DFT results

Crystal & Case & Theory & Remark & Smallest-magnitude principal value of the ⁷⁵As hyperfine tensor [MHz] & Principal HFCC A(⁷⁵As), intermediate in magnitude [MHz] & ⁷⁵As hyperfine principal component Azz (largest in magnitude) [MHz] \\
\hline
zinc-blende gallium(III) arsenide & substitutional Sn on the As site (SnAs), charge 0, spin 1/2, about C1 symmetry, nucleus: As with 4 Ga at 2.43 to 2.46 Å, 4.09 Å from the atom with the most spin & DFT-HSE06 & probably depends on the cell's size; sensitive to the k-mesh; the isotropic part lacks core polarization; in a test radical the isotropic part was over 25% off the all-electron value & -6.28 & -9.00 & 27.6 \\